BEEF-vdW predicts that a (11-20) film of YScAu2Ga2 (about 9 Å thick) has a calculated band gap E_g of 0.00 eV.